Computed values

Q: What does HSE06+rVV10 on r2SCAN+rVV10 geometries give for one Ta atom on free-standing pristine monolayer GaS (remark: the same calculation in r2SCAN+rVV10 missed its lab check)?
A: The transition-state energy for penetration relative to the free atom is -2.62 eV.

Task: estimate the r2SCAN meta-GGA result for In-doped wurtzite AlN with In on 8.33% of cation sites ((0001) film at 0% biaxial strain, one quasi-random Al44In4N48 cell, single domain) (remark: not checked against measurements).
Answer: C11 384 GPa, C12 135 GPa, C13 105 GPa, C33 371 GPa and C44 114 GPa

Task: estimate the LAK result for LaTiGe3 (lanthanum titanium germanide) [#194] (r2SCAN structure).
Answer: ρλ along the a axis at constant λ 33.0 ×10⁻¹⁶ Ω m², (ρ₀λ)_c, constant mean free path 31.6 ×10⁻¹⁶ Ω m² and ρλ (constant λ, from direction-averaged σ) 32.5 ×10⁻¹⁶ Ω m²

Q: What does HSE06 on r2SCAN geometries give for an O atom (bonded to 1 In and 3 Zn; 2.95 Å from the defect) at an O vacancy holding two H (charge +2; as one H on metal and a hydroxyl; the missing O was bonded to 1 In and 3 Zn; nearest metals Zn at 1.9 Å, Zn at 2.2 Å, In at 2.3 Å, Zn at 2.8 Å and Zn at 3.1 Å) in amorphous In-Zn-O with In:Zn = 1:5 (remark: such values missed their lab check; a learned potential made the glass)?
A: The electric quadrupole coupling constant C_Q of the O-17 nucleus is -3.66 MHz.

Task: estimate the r2SCAN meta-GGA result for an O atom (bonded to 2 In and 2 Zn; 3.31 Å from the defect) at an O vacancy holding two H (charge 0; as two H on metals; the missing O was bonded to 2 In and 1 Zn; nearest metals In at 2.1 Å, In at 2.1 Å, Zn at 2.2 Å, In at 3.2 Å and Zn at 3.2 Å) in amorphous indium gallium zinc oxide with an atomic ratio of In:Ga:Zn = 5:1:3 (remark: such values missed their lab check; a learned potential made the glass; the sign means little, as η is near 1).
Answer: electric quadrupole coupling constant C_Q of the O-17 nucleus 2.21 MHz and quadrupolar asymmetry 0.96

Q: What does r2SCAN + harmonic transition-state theory give for oxygen vacancy (V_O) close to the interface between amorphous HfO2 and amorphous InGaZnO4 (1.0 Å into the amorphous InGaZnO4 from interface 1, total charge +1, reaction: H in the O vacancy → the vacancy + H on a nearby anion) (remark: one path at one site in one model; may include a change elsewhere in the stack; only H's modes are counted; no tunnelling; not checked against measurements)?
A: The forward H/D kinetic isotope effect at 125 °C is 1.9 and the forward H/D kinetic isotope effect at 400 °C is 1.6.

Q: What does r2SCAN+rVV10 give for Sc-doped wurtzite AlN with Sc on 8.33% of cation sites ((0001) film at +2% biaxial strain, one quasi-random Al44Sc4N48 cell) (remark: not checked against measurements)?
A: The static dielectric tensor component ε11 = ε22 at constant strain (3 ∥ c) is 8.53 and the low-frequency dielectric constant for E ∥ c, clamped cell is 10.63.

Task: estimate the r2SCAN+rVV10 result for AlMe3 adsorbed on bare α-MoO3(010) (coverage 0.77 per nm², intact) (remark: not checked against measurements; the gap nearly closes, so it's sensitive to the cell and method; counts from the monomer, though the vapour can be largely dimers; at best metastable, as a reacted form is lower in r2SCAN+rVV10).
Answer: E_ads (negative for stable adsorption) -0.86 eV